DFT results

With r²SCAN+rVV10, we obtain for the etch step CF3I(g) → CF3 (near the surface, with no covalent bond to it) + I (on 2 Ni) (CF3I breaking its C-I bond) on adsorbate-free NiO(100) (1.38 nm² surface cell) (remark: a structure isn't fully relaxed; no Hubbard U) a I-C distance at the transition state (a bond that the reaction breaks) of 3.30 Å and a lower bound on the transition state's imaginary frequency of 18 cm-1.